Calculated properties

Ge covered by amorphous Hf0.8Si0.2O2 was studied in r2SCAN with hybrid band edges (remark: a learned potential made the glass; this method failed its lab check), where its electron tunneling barrier equals 2.839 eV and its hole tunneling barrier equals 3.141 eV.
Cu on N-terminated diamond(001) was studied in r2SCAN with HSE06 band edges (remark: this method failed its lab check), where its Schottky barrier to the conduction band equals 3.14 eV and its Schottky barrier to the valence band equals 2.15 eV.
Fd-3m ScNi2(100) on I4/mmm Ba2ZrO4(001) was studied in r2SCAN+rVV10 with HSE06 band edges (remark: this method failed a lab check: a barrier's change between two metals on one substrate), where its Schottky barrier to the conduction band equals 0.40 eV and its Schottky barrier to the valence band equals 4.21 eV.
Within r2SCAN with HSE06 band edges, Nb5Si3 deposited on Si(111), with interfacial As (remark: this method failed its lab check) is found to have a Schottky barrier to the conduction band of 0.35 eV and a Schottky barrier to the valence band of 0.77 eV.
Within r2SCAN with hybrid band edges, 4H-SiC covered by amorphous La0.9B0.1O1.5 (remark: a learned potential made the glass; this method failed a lab check: barrier for electrons) is found to have an electron tunneling barrier of 0.01 eV.
HfAl3 on 4H-SiC(000-1) was studied in r2SCAN with HSE06 band edges (remark: this method failed its lab check), where its Schottky barrier to the conduction band equals 2.21 eV and its Schottky barrier to the valence band equals 0.93 eV.
a FeNi(100) (P4/mmm) contact on ZnFe2O4(110) (Fd-3m) was studied in r2SCAN+rVV10 with HSE06 band edges (remark: this method failed a lab check: a barrier's change between two metals on one substrate), where its Schottky barrier to the conduction band equals 0.85 eV and its Schottky barrier to the valence band equals 2.04 eV.
P42/mnm MoO2(100) on C2/c CaGa4O7(100) was studied in r2SCAN+rVV10 with HSE06 band edges (remark: this method failed a lab check: a barrier's change between two metals on one substrate), where its Schottky barrier to the conduction band equals 0.91 eV and its Schottky barrier to the valence band equals 3.57 eV.
Within r2SCAN+rVV10 with HSE06 band edges, a Cr(100) (Im-3m) contact on ZnSe2(100) (Pa-3) (remark: this method failed a lab check: a barrier's change between two metals on one substrate) is found to have a Schottky barrier to the conduction band of 0.83 eV and a Schottky barrier to the valence band of 0.83 eV.
Within r2SCAN+rVV10 with HSE06 band edges, 1L-GeSe contacted by TaS2 (remark: this method failed a lab check: a barrier's change between two contacts, against spectra) is found to have a Schottky barrier to the conduction band of 1.847 eV and a Schottky barrier to the valence band of 0.023 eV.
NbB deposited on AlGaAs2(001) was studied in r2SCAN with HSE06 band edges (remark: this method failed its lab check), where its Schottky barrier to the conduction band equals 0.90 eV and its Schottky barrier to the valence band equals 0.84 eV.
PdSn3 deposited on 3C-SiC(110) was studied in r2SCAN with HSE06 band edges (remark: this method failed its lab check), where its Schottky barrier to the conduction band equals 0.70 eV and its Schottky barrier to the valence band equals 1.52 eV.